Computed values

HCl-modified GaN(0001) (7.6 HCl adsorbed per nm², top Ga initially 75% NH2-capped and 25% NH3-capped), periodic surface cell, 1.05 nm² in area by r2SCAN+rVV10 (remark: a rebuilt layer, which a real surface needn't reach; the polar slab has an unscreened field) -> mean Bader charge before the modification (lifted surface Ga bonded to 1 Cl of the added atoms) 1.68 e, mean Bader charge after the modification (lifted surface Ga bonded to 1 Cl of the added atoms) 1.73 e